Task: estimate the AM05 result for ordered Hf₀.₂₅Zr₀.₇₅MoSi (Pm, no. 6).
Answer: DOS within ~0.4 eV of E_F 0.476 states/eV per atom